At the DFT-LDA level, CaLa2Mg (P4mm) (keeping the CaLa2Zn lattice) shows a density of states within about 0.2 eV of the Fermi level of 1.178 states/eV per atom and a mean Fermi velocity of 2.780 10⁵ m/s.
At the r²SCAN level, Mn3FeAu2C2 (Pm) shows an energy of formation of -0.06 eV/atom.
At the HISS level, CrSe2 (Pa-3) (on the lattice of CrS2) shows a density of states within about 0.4 eV of the Fermi level of 0.087 states/eV per atom, a spin polarisation near the Fermi level of 20.59 % and a largest spin moment on one atom of 2.764 μB.
At the GGA-PBEsol level, Pb3CdSe4 (C2/m) shows a volume of 26.8 Å³/atom.